Computed values

Q: What does GGA-PBEsol give for B3As2Sb in P3m1 (-0.8% uniaxial strain along [0001])?
A: The lowest zone-center optical phonon frequency (negative if imaginary) is 97.19 1/cm, the average high-frequency dielectric constant is 10.49 and the mean long-wavelength refractive index is 3.239.